First-principles data

amorphous InGaZnO4 of low density (5.24 g/cm³), O atom (bonded to 2 In and 1 Zn; 1.68 Å from the defect) at interstitial H (charge +1; as a hydroxyl; nearest metals Ga at 2.5 Å, Zn at 2.5 Å, Zn at 2.9 Å, In at 3.1 Å and In at 3.4 Å); HSE06 on r2SCAN geometries (remark: such values missed their lab check; a learned potential made the glass); NQCC C_Q for ¹⁷O 1.73 MHz